| Formula | System | Theory | Remark | Mean length of the stretching bonds [Å] | Cartesian force constant between the bond's two atoms (along the bond) [eV/Å²] | Share of the named motion in the band [%] |
|---|---|---|---|---|---|---|
| hydroxylated α-cristobalite SiO2(101) (single silanols, 4.9 OH/nm²) | band of the Si-O stretch of OH bonded to Si (the lower in wavenumber of 2 such; 2 modes per cell) at the reacting site after the step O-Ru(C5H5)* + HCOOH → O-Ru(O2CH)* + CpH (earlier: RuCp2 binds at O-H and loses Cp as CpH), cell area 1.6 nm² | r2SCAN+rVV10 | the product may have lower forms | 1.628 | 26.2 | 76 |